First-principles data

Task: estimate the PET-OMAD-S (machine-learned potential) result for Zr₅HfCN₅ (space group P3m1).
Answer: volume 11.9 Å3/atom